Calculated properties

Task: estimate the r2SCAN result for NaLi2MnH6 (R3, #146).
Answer: mh* (ab plane) 5.1 m_0 and effective hole mass along the crystallographic c axis 9.6 m_0

Q: What does r²SCAN + spin-orbit coupling give for GaF3 (gallium trifluoride) (Pm-3m, #221)?
A: The spin-orbit splitting energy Δ0 of the valence band is 0.034 eV, the VB spin splitting is 0.00 meV, the valence-band spin-splitting coefficient α is 0.00 eV Å, the energy separation of the spin-split conduction bands is 0.00 meV and the conduction band spin splitting parameter αc is 0.00 eV Å.